First-principles data

When a sheet of NbPtSeSTe2 is calculated with rSCAN (remark: doubtful: it includes the strain energy of another functional's geometry), the alloy formation energy referenced to the corresponding NbPtSe2Te2 and NbPtS2Te2 sheets is 2.997 meV/atom.